First-principles data

disodium oxide (Na₂O) (space group P4₂/mnm) by r²SCAN → formation energy -1.34 eV per atom; vs expt.: Na2O (α, cubic): formation enthalpy = -1.44 eV/atom (298 K)
Ca2Ir3As4 (space group P4mm) by LDA → formation energy -0.65 eV per atom